First-principles data

RPBE ΔSCF on r2SCAN+rVV10 geometries gives a surface Ru atom (bonded to 9 Ru, and to W of the adsorbate; 0.2 Å above the adsorbate-free surface's top heavy atom) beside the adsorbed product of the step WF5* → WF4* + F* (earlier: WF6 dissociates at its bond to F) on clean Ru(0001) (adsorbed at an areal density of 0.99/nm²) (remark: its lab check passed, but had no case like this; the product may have lower forms) a Ru 3d5/2 core-level binding energy (CLBE, Fermi-level reference, aligned to one measured peak) of 279.98 eV and a Ru 3d5/2 binding energy shift relative to the substrate peak of -0.02 eV.